Computed values

Nd3ZnO [I4/mcm], no spin / r²SCAN / density 7.26 g/cm3 / density of states at the Fermi level 0.708 per eV per atom
magnesium polonide [F-43m] / r²SCAN / density 5.24 g/cm3 / decomposition energy ΔE<sub>d</sub> (compound minus competing phases) -403 meV/atom [experiment: MgPo (NiAs type, P63/mmc): density 6.7 g/cm³ (calculated from lattice parameters)]
rutile germanium dioxide [P4<sub>2</sub>/mnm] / r2SCAN+U / density 6.22 g/cm3 / decomposition energy ΔE<sub>d</sub> (compound minus competing phases) -472 meV/atom [experiment: density 6.239 g/cm³ (α, tetragonal, 293 K)]
Ag2SnTeS2 [Imm2] / r²SCAN / density 5.34 g/cm3 / decomposition energy ΔE<sub>d</sub> (compound minus competing phases) 38 meV/atom / crystal binding energy relative to isolated atoms 3.12 eV per atom
Ti<sub>3</sub>Y<sub>2</sub>O<sub>9</sub> [Pnma] / r2SCAN+rVV10 / density 4.75 g/cm3 / decomposition energy ΔE<sub>d</sub> (compound minus competing phases) 55 meV/atom / crystal binding energy relative to isolated atoms 7.10 eV per atom
FeAs<sub>2</sub>O<sub>6</sub> [P-31m] / r2SCAN+U / density 5.47 g/cm3 / decomposition energy ΔE<sub>d</sub> (compound minus competing phases) -22 meV/atom
CaB<sub>2</sub>C<sub>6</sub> [P6/mmm] / rev-vdW-DF2 / density 2.16 g/cm3 / decomposition energy ΔE<sub>d</sub> (compound minus competing phases) 37 meV/atom / density of states at the Fermi level 0.06 per eV per atom
ordered In<sub>0.75</sub>Ga<sub>0.25</sub>P [P-43m] / r2SCAN+rVV10 / density 4.64 g/cm3 / decomposition energy ΔE<sub>d</sub> (compound minus competing phases) 18 meV/atom / crystal binding energy relative to isolated atoms 3.52 eV per atom
InCd<sub>2</sub>Pd [F-43m] / r²SCAN / density 9.66 g/cm3 / decomposition energy ΔE<sub>d</sub> (compound minus competing phases) 158 meV/atom / crystal binding energy relative to isolated atoms 2.34 eV per atom / density of states at the Fermi level 0.22 per eV per atom
CrGeO<sub>4</sub> [Cmmm] / r2SCAN+U / density 5.51 g/cm3 / decomposition energy ΔE<sub>d</sub> (compound minus competing phases) 35 meV/atom / density of states at the Fermi level 0.08 per eV per atom
IrFe<sub>3</sub>Hf<sub>2</sub> [P6<sub>3</sub>/mmc] / r²SCAN / density 13.41 g/cm3 / decomposition energy ΔE<sub>d</sub> (compound minus competing phases) 40 meV/atom / crystal binding energy relative to isolated atoms 6.11 eV per atom / density of states at the Fermi level 0.51 per eV per atom
NaMg2Al6VSi6O19(BO3)3(OH)3 [Cm] / r²SCAN / density 3.11 g/cm3 / decomposition energy ΔE<sub>d</sub> (compound minus competing phases) -12 meV/atom / crystal binding energy relative to isolated atoms 6.14 eV per atom